Computed values

K3Ag3Sb2 (#166) by PBEsol+D3(BJ) (remark: doubtful: it includes the strain energy of another functional's geometry) -> energy of formation -0.25 eV/atom
Li2O (#136), input structure in space group 58, Pnnm by HSE06+BSE -> binding energy of the lowest direct exciton 0.703 eV, energy of the lowest bright exciton 4.402 eV, refractive index at 589 nm with excitons 1.899; vs lab value: Li2O (cubic, Fm-3m): refractive index 1.644 (at 589 nm, 298 K)
BeZnTe2 (#160) by MACE-MPA-0 (machine-learned potential) -> volume 26.3 Å³/atom
MoPt3 (#139) by PBEsol+SOC -> density of states within about 0.2 eV of the Fermi level 0.799 states/eV per atom